{"compound": "a-InGaZnO₄ (cooling rate 3 K/ps)", "system": "O atom (bonded to 2 In, 1 Ga and 1 Zn; 3.72 Å from the defect) at interstitial H (charge +1; as a hydroxyl; nearest metals Ga at 2.4 Å, Zn at 2.5 Å, In at 2.9 Å, Zn at 3.0 Å and Ga at 3.3 Å)", "method": "DFT (r2SCAN)", "remark": "not checked against measurements; a learned potential made the glass; without the cell's charged background, about 0.2 eV higher per unit of positive charge; with the core hole its sign may differ", "initial-state O 1s core-level binding energy shift relative to the O average in the defect-free film [eV]": -0.01, "initial-state O 1s core-level binding energy shift relative to the same atom in the defect-free structure [eV]": -0.15}
{"compound": "non-crystalline In-Zn oxide of metal composition In:Zn = 1:1", "system": "O atom (bonded to 2 In and 2 Zn; 3.89 Å from the defect) at interstitial H (charge -1; as a hydroxyl; nearest metals Zn at 2.6 Å, Zn at 2.6 Å, In at 2.7 Å, In at 2.7 Å and Zn at 3.0 Å)", "method": "DFT (r2SCAN)", "remark": "not checked against measurements; a learned potential made the glass; it may ionize in a larger cell; metals trap two of the electrons, and in HSE06 such forms are almost never as stable as charge +1; includes a lasting rearrangement of the glass; without the cell's charged background, about 0.2 eV higher per unit of positive charge; with the core hole its sign may differ", "initial-state O 1s core-level binding energy shift relative to the O average in the defect-free film [eV]": 0.05, "initial-state O 1s core-level binding energy shift relative to the same atom in the defect-free structure [eV]": -0.03}
{"compound": "amorphous In-Zn oxide (In:Zn = 1:2)", "system": "O atom (bonded to 3 In and 1 Zn; 3.41 Å from the defect) at an O vacancy holding one H (charge +1; as H on metal; the missing O was bonded to 4 Zn; nearest metals Zn at 1.9 Å, Zn at 1.9 Å, Zn at 2.0 Å, Zn at 2.5 Å and Zn at 3.5 Å)", "method": "DFT (r2SCAN)", "remark": "not checked against measurements; a learned potential made the glass; without the cell's charged background, about 0.2 eV higher per unit of positive charge; with the core hole its sign may differ", "initial-state O 1s core-level binding energy shift relative to the O average in the defect-free film [eV]": 0.40, "initial-state O 1s core-level binding energy shift relative to the same atom in the defect-free structure [eV]": 0.09}
{"compound": "non-crystalline In-Zn oxide of metal composition In:Zn = 2:1", "system": "O atom (bonded to 3 In and 1 Zn; 3.76 Å from the defect) at an O vacancy holding one H (charge +1; as H on metal; the missing O was bonded to 2 In and 2 Zn; nearest metals Zn at 2.2 Å, Zn at 2.3 Å, In at 2.3 Å, In at 2.6 Å and In at 3.0 Å)", "method": "DFT (r2SCAN)", "remark": "not checked against measurements; a learned potential made the glass; without the cell's charged background, about 0.2 eV higher per unit of positive charge; with the core hole its sign may differ", "initial-state O 1s core-level binding energy shift relative to the O average in the defect-free film [eV]": -0.01, "initial-state O 1s core-level binding energy shift relative to the same atom in the defect-free structure [eV]": -0.04}
{"compound": "amorphous In-Ga-Zn oxide (In:Ga:Zn = 2:1:3)", "system": "O vacancy (charge 0)", "method": "DFT (r2SCAN)", "remark": "not checked against measurements; a learned potential made the glass; with the core hole its sign may differ; some sites may ionize in a larger cell; some sites include a lasting rearrangement of the glass", "initial-state ΔEB(O 1s) (mean for the defect's O neighbors within 4 Å, referenced to the same atoms in the defect-free cell, averaged over 27 sites) [eV]": 0.04, "defect-induced change in the average initial-state 1s binding energy of the same oxygen atoms within 4 Å of the defect (minimum across 27 sites) [eV]": -0.13, "initial-state O 1s BE shift (avg. over O within 4 Å of the defect vs. same atoms without it, max. of 27 sites) [eV]": 0.19, "scatter (1σ) of the initial-state O 1s binding-energy shift among 27 sites, each averaged over the O within 4 Å of the defect, relative to the same atoms without it [eV]": 0.08}
{"compound": "non-crystalline Ga-Zn oxide of metal composition Ga:Zn = 2:1", "system": "O atom (bonded to 3 Ga and 1 Zn; 3.63 Å from the defect) at interstitial H (charge +1; as a hydroxyl; nearest metals Ga at 2.4 Å, Zn at 2.5 Å, Ga at 2.5 Å, Ga at 2.6 Å and Zn at 3.3 Å)", "method": "DFT (r2SCAN)", "remark": "not checked against measurements; a learned potential made the glass; without the cell's charged background, about 0.2 eV higher per unit of positive charge; with the core hole its sign may differ", "initial-state O 1s core-level binding energy shift relative to the O average in the defect-free film [eV]": 0.57, "initial-state O 1s core-level binding energy shift relative to the same atom in the defect-free structure [eV]": 0.12}
{"compound": "non-crystalline In-Ga oxide of metal composition In:Ga = 1:2", "system": "O atom (bonded to 2 In and 1 Ga; 3.58 Å from the defect) at interstitial H (charge -1; as a hydroxyl; nearest metals Ga at 2.4 Å, Ga at 2.6 Å, In at 2.6 Å, Ga at 2.7 Å and In at 3.0 Å)", "method": "DFT (r2SCAN)", "remark": "not checked against measurements; a learned potential made the glass; metals trap two of the electrons, and in HSE06 such forms are almost never as stable as charge +1; without the cell's charged background, about 0.2 eV higher per unit of positive charge; with the core hole its sign may differ", "initial-state O 1s core-level binding energy shift relative to the O average in the defect-free film [eV]": -0.29, "initial-state O 1s core-level binding energy shift relative to the same atom in the defect-free structure [eV]": -0.24}
{"compound": "non-crystalline Ga-Zn oxide of metal composition Ga:Zn = 1:2", "system": "O atom (bonded to 1 Ga and 2 Zn; 3.22 Å from the defect) at an O vacancy with one H 2.4 Å away (charge -1; as H on metal; the missing O was bonded to 1 Ga and 3 Zn; the metals nearest to the vacant site are Zn at 1.6 Å, Ga at 1.8 Å, Zn at 2.0 Å, Zn at 2.5 Å and Zn at 3.5 Å)", "method": "DFT (r2SCAN)", "remark": "not checked against measurements; a learned potential made the glass; metals trap two of the electrons, and in HSE06 such forms are almost never as stable as charge +1; without the cell's charged background, about 0.2 eV higher per unit of positive charge; with the core hole its sign may differ", "initial-state O 1s core-level binding energy shift relative to the O average in the defect-free film [eV]": 0.21, "initial-state O 1s core-level binding energy shift relative to the same atom in the defect-free structure [eV]": -0.16}